{"compound": "4H-silicon carbide", "space_group": "P63mc", "system": "Zn substitutional on Si (Zn(Si)), 4H polytype, charge 0, spin 1, on the hexagonal site of Si, about Cs symmetry, nucleus: Si with 4 C at 1.87 to 1.90 Å, 3.71 Å from the atom with the most spin, mean of 2 alike", "method": "r²SCAN on HSE06 geometries", "atomic spin population (Voronoi partitioning) [electrons]": 0.008}
{"compound": "α-quartz SiO2", "space_group": "P3221", "system": "interstitial O next to interstitial O, charge +1, spin 1/2, about C2 symmetry, nucleus: Si with 4 O at 1.59 to 1.64 Å, 2.83 Å from the atom with the most spin, mean of 2 alike", "method": "r²SCAN on HSE06 geometries", "atomic spin population (Voronoi partitioning) [electrons]": 0.000}
{"compound": "c-silicon", "system": "substitutional Al neighboring substitutional Au (Al(Si)–Au(Si)), charge +1, spin 1/2, about Cs symmetry, nucleus: Si with 4 Si at 2.35 to 2.36 Å, 3.74 Å from the atom with the most spin, mean of 2 alike", "method": "DD-PBE0 on HSE06 geometries", "atomic spin population (Voronoi partitioning) [electrons]": 0.028}
{"compound": "β-Si3N4", "space_group": "P63/m", "system": "vacancy of N, charge 0, spin 1/2, on the N site with 3 Si at a mean 1.73 Å, about Cs symmetry, nucleus: Si with 3 N at 1.75 to 1.77 Å, 2.99 Å from the atom with the most spin", "method": "r²SCAN on HSE06 geometries", "atomic spin population (Voronoi partitioning) [electrons]": 0.099}
{"compound": "monoclinic HfO2", "space_group": "P21/c", "system": "interstitial O next to interstitial O, charge -1, spin 1/2, about C1 symmetry, nucleus: Hf with 8 O at 2.05 to 2.33 Å, 2.16 Å from the atom with the most spin", "method": "r²SCAN on HSE06 geometries", "remark": "this charge is never the stable one", "atomic spin population (Voronoi partitioning) [electrons]": -0.012}
{"compound": "anatase TiO2", "space_group": "I41/amd", "system": "Cu on Ti's site, charge -2, spin 1/2, about C2v symmetry, nucleus: Ti with 6 O at 1.85 to 2.01 Å, 3.72 Å from the atom with the most spin, mean of 2 alike", "method": "DD-PBE0 on HSE06 geometries", "atomic spin population (Voronoi partitioning) [electrons]": 0.010}